Computed values

crystal & case & method & remark & core-level Ge 3d5/2 binding energy (from the vacuum level of the adsorbate-free surface, calibrated to one measured line) [eV] & core-level Ge 3d5/2 binding-energy shift (relative to the substrate's own line) [eV] \\
\hline
Ge(100)-(2×1), with one H on each dimer atom & surface Ge atom (bonded to 3 Ge, and to C of the adsorbate; level with the adsorbate-free surface's top heavy atom) beside the adsorbed product of the step Ge-H* + AlMe2(OiPr) → Ge-Me* + AlHMe(OiPr), coverage 0.78 per nm² & PBEsol ΔSCF on r2SCAN+rVV10 geometries & a 3p hole stands in for the 3d one; the product may have lower forms & 33.82 & 0.12 \\